Computed values

DFT (PBEsol) predicts that Ca3Zn3BiAs2H3 (R3) (on the lattice of Ca3Zn3BiSb2H3) (remark: doubtful) has a mean electronic relative permittivity of 13.00 and a long-wavelength refractive index (mean over directions) of 3.606.
DFT (PBEsol) gives TiAuGa (F-43m) (remark: doubtful) a mean electronic relative permittivity of 24.55 and a long-wavelength refractive index (mean over directions) of 4.954.
DFT (r2SCAN) gives MgZnSeTe (Cc, no. 9) a mean electronic relative permittivity of 5.769 and a long-wavelength refractive index (mean over directions) of 2.402.
r2SCAN+D3(BJ)-ATM predicts that ZnInAlS$_4$ (I-4, no. 82) (-1.5% (100) biaxial strain) has a mean electronic relative permittivity of 5.148 and a long-wavelength refractive index (mean over directions) of 2.269.